Within HSE06+D3(BJ), In<sub>7</sub>GaSe<sub>8</sub> (Cm, #8) is found to have an electron effective mass of 0.13 electron masses.